DFT results

Al3CoTa2 (space group R-3m) by HSE => density of states within about 0.4 eV of the Fermi energy 0.508 states/eV per atom
RuCo3Eu2Si4 (space group C222) by r²SCAN => density of states within about 0.4 eV of the Fermi energy 1.189 states/eV per atom, spin polarisation near the Fermi level 63.43 %, modulus of rigidity (Hill average) 83.67 GPa, Young's modulus (Voigt–Reuss–Hill average) 199.3 GPa, largest normal-mode wavenumber at the simulation cell's Brillouin-zone center 413.8 cm-1, highest spin moment of any atom 6.707 Bohr magnetons